HSE06 ΔSCF on r2SCAN geometries gives a Ga atom (with a share of the trapped electrons; neighbours O at 1.87, 1.92 and 1.93 Å; nearest metal Ga at 2.52 Å; 1.55 Å from the defect) at an O vacancy (charge 0; the missing O was bonded to 2 Ga and 1 Zn; nearest metals Ga at 1.5 Å, Ga at 1.6 Å, Zn at 2.4 Å, Zn at 3.1 Å and Ga at 3.2 Å) in amorphous gallium-zinc oxide (2:1 Ga:Zn) (remark: not checked against measurements; a learned potential made the glass) a Ga 2p binding energy relative to the average for gallium in the defect-free film of -0.54 eV.
DFT-HSE06 predicts that the Ta_Hf–Ba_Hf complex in m-HfO2 (N↑ − N↓ equivalent to 1 μB at q = -2 and 2 μB at q = -3) (remark: the spin is unsure; the pair isn't bound at some charges; such barriers missed their lab check, and real ones can be far lower) has a classical electron capture barrier at charge -2 from the configuration coordinate diagram of 0.16 eV.
DFT-PBEsol gives Al-site W in the Σ5 (210)/[001] symmetric tilt GB of RuAl with the CsCl structure (boundary loaded with 0.84 solute atoms per nm²) (remark: not checked against measurements; the solute's site lies off the boundary plane) a segregation energy from the same sort of site in bulk RuAl (negative if bound) at the most stable site of 0.07 eV.
G0W0@ωB97X-D3(BJ)//ωB97X-D3(BJ) predicts that gaseous SiMe(NMe2)2 (name: bis(dimethylamido)(methyl)silicon) (remark: not checked against measurements) has an ionisation energy of occupied level 7, counted from the highest, degenerate levels grouped of 11.7 eV, an ionisation energy of occupied level 8, counted from the highest, degenerate levels grouped of 12.2 eV, an ionisation energy of occupied level 9, counted from the highest, degenerate levels grouped of 13.0 eV, an ionisation energy of occupied level 10, counted from the highest, degenerate levels grouped of 13.7 eV, an ionisation energy of occupied level 11, counted from the highest, degenerate levels grouped of 14.0 eV and an ionisation energy of occupied level 12, counted from the highest, degenerate levels grouped of 15.0 eV.
r2SCAN+rVV10 gives the band of the Si-O stretch of OH bonded to Si (mixed with the bend of OH bonded to Si; motion of the slab's own bonds; the higher in wavenumber of 2 such; one mode per cell) at the reacting site before the step O-SiMe3* + ZrCp(NMe2)3 → O-Zr(C5H5)(NMe2)2* + SiMe3(NMe2) (earlier: SiMe3(NMe2) binds at O-H and loses NMe2 as HNMe2) on (101) surface of α-cristobalite SiO2 with 4.9 Q³ silanols/nm² (1.6 nm² per periodic cell) an average length of the stretching bonds of 1.630 angstrom, a bond-projected interatomic force constant in Cartesian coordinates of 26.3 eV/Å² and a relative weight of the specified vibration in the band of 51 %.
HSE06 on r2SCAN+rVV10 geometries predicts that the polar Pca2₁ phase of HfO2 with 12.5 cat.% Ce (epitaxially strained to the (111) plane of the polar phase at 0% biaxial strain, in its own lowest-energy orientation, single Hf28Ce4O64 SQS) (remark: not checked against measurements) has a calculated band gap Eg (counting any defect levels) of 3.9 eV.
DFT-r2SCAN gives O interstitial near the amorphous HfO2/amorphous Al2O3 interface (distance to interface 1 = 5.5 Å, in a-Al2O3, local coordination 1 Al + 1 O at q = +1, 3 Al at q = -2) (remark: one site in one model; not converged with the cell's size; the same calculation in HSE06 missed its lab check) an effective U for charge state -1 of 0.24 eV.
ωB97M-V//ωB97X-D3(BJ) gives the gas-phase protolysis Ru(CH3)Cp(CO)2 + HBr → RuCpBr(CO)2 + CH4 (remark: this method missed its lab check on transition metals' reaction enthalpies) a ΔrH(298 K) of -129.3 kJ/mol, a Gibbs free energy of reaction at 100 °C and 1 bar of -127.3 kJ/mol, a Gibbs free energy of reaction at 200 °C and 1 bar of -126.3 kJ/mol, a Gibbs free energy of reaction at 300 °C and 1 bar of -124.9 kJ/mol and a Gibbs free energy of reaction at 400 °C and 1 bar of -123.4 kJ/mol.
optB88-vdW//rev-vdW-DF2 gives the reaction HI* → H* + I* on Ru(0001) precovered with 2.5 acac per nm² (1.59 nm² cell, acac: acetylacetonate) (remark: the same calculation in rev-vdW-DF2 missed its lab check on clean surfaces' barriers; an adsorbed state may be short-lived; only a state on top of the layer, and a chemisorbed one may have been missed; the layer rearranges into a higher form than its reference, and a lower one may exist; a lower path, on which other bonds change too, may exist; the saddle is mainly another motion than the bond's breaking) an activation energy (Ea) relative to the adsorbed reactant state of 0.52 eV.
HSE06 (relaxed in HSE06) gives hydrogen interstitial defect in amorphous In-Ga-Zn oxide of metal composition In:Ga:Zn = 2:1:3 (sample-averaged, Fermi level at the conduction band minimum (n-type limit), ½H2 reference) (remark: a learned potential made the glass; the activation energy is too high, to judge by measurements) a ΔEf(min) + ΔEm(long-range) for charge state +1 of 0.11 eV.
DFT-r2SCAN gives an O atom (bonded to 2 In and 2 Zn; 3.41 Å from the defect) at an O vacancy with one H 4.2 Å away (charge -1; as H on metal; the missing O was bonded to 1 In and 2 Ga; the metals nearest to the vacant site are Zn at 1.7 Å, In at 1.8 Å, In at 2.3 Å, In at 2.4 Å and Ga at 3.5 Å) in amorphous InGaZnO_x (In/Ga/Zn molar ratio 4/1/1) (remark: not checked against measurements; a learned potential made the glass; metals trap two of the electrons, and in HSE06 such forms are almost never as stable as charge +1; without the cell's charged background, about 0.2 eV higher per unit of positive charge; with the core hole its sign may differ) an initial-state O 1s core-level shift (CLS) from the mean O binding energy in the defect-free film of 0.47 eV and a defect-induced initial-state shift in the O 1s binding energy of the same atom of -0.05 eV.
r2SCAN + transition-state theory gives hydrogen interstitial defect in a-In-Si-O, In/Si = 14/1 (number of atoms: 152, sample index: 1) (remark: a learned potential made the glass; the activation energy is too high, to judge by measurements on In-Ga-Zn oxides) an Arrhenius Ea of defect diffusivity D, charge +1, 100–400 °C of 1.29 eV and a log10 of the diffusion prefactor in cm²/s (charge +1, 100 to 400 °C) of -1.4.